We ran rev-vdW-DF2//r2SCAN+rVV10 on the reaction [C3H8Si]H* + RuO4 → [C3H8Si]ORuO2(OH)* at a full inhibitor layer of (dimethylamino)trimethylsilane (bound by SiMe3(NMe2) + H* → SiC3H9* + C2H7N; 2.8 per nm²) on OH-terminated amorphous SiO$_2$ (4.1 OH nm⁻²) (1.45 nm² supercell) (remark: not checked against measurements; an unconfirmed saddle; one patch of a glass that a learned potential made; the slab has a lower form) and found that its transition-state energy relative to the separated reactants is 0.87 eV and its transition-state energy relative to the adsorbed state is 1.06 eV.
We ran rev-vdW-DF2//r2SCAN+rVV10 on the etch step (*N)2(*NH)GeF + HCl(g) → (*N)2GeClF···*NH2 (HCl adding across the Ge-N back bond (to *NH); Ge in place of the reacting Si atom) on β-Si$_3$N$_4$(0001) slab capped with 6.0 NH$_2$/nm² and 6.0 NH/nm² (1.50 nm² surface cell) (remark: r2SCAN+rVV10 missed its lab check on barriers; a higher saddle may lie on the way) and found that its transition-state energy relative to the separated reactants is 0.25 eV and its E$_a$,rev (from an intermediate) is 0.90 eV.
When the reaction [C5H6O2]H* + Ta(NMe2)5 → [C5H6O2]Ta(NMe2)4* + HNMe2 (Ta(NMe2)5 = pentakis(dimethylamido)tantalum) at a full inhibitor layer of acetylacetone (enol) (bound by Hacac → C5H7O2* + ½ H2; 2.5 per nm²), less one molecule per cell, on clean Ru(0001) (1.57 nm² supercell) is calculated with rev-vdW-DF2//r2SCAN+rVV10 (remark: not checked against measurements), the transition-state energy relative to the separated reactants is -0.32 eV, the transition-state energy relative to the adsorbed state is 0.61 eV, the energy of the adsorbed products relative to the separated reactants is -1.13 eV and the reaction energy including product desorption, relative to the separated reactants is -0.40 eV.
When the reaction O-H* + HfCl4 → O-HfCl3* + HCl at a full inhibitor layer of bis(dimethylamino)dimethylsilane (bound by SiMe2(NMe2)2 + H* → SiC4H12N* + C2H7N; 1.7 per nm²), less one molecule per cell, on OH-terminated amorphous HfO$_2$ (6.7 OH nm⁻²) (1.19 nm² supercell) is calculated with rev-vdW-DF2//r2SCAN+rVV10 (remark: not checked against measurements; from a constrained structure, not a true saddle; one patch of a glass that a learned potential made; the true top may be higher), the transition-state energy relative to the separated reactants is -1.07 eV, the transition-state energy relative to the adsorbed state is 0.71 eV and the E$_{TS}$(inhibited) − E$_{TS}$(uninhibited), each at its best site is 0.25 eV.